We ran DFT (r2SCAN) on the titanium platinum lead silicide Ti3Pt3Pb2Si (P3m1) and found that its formation energy is -0.75 eV/atom.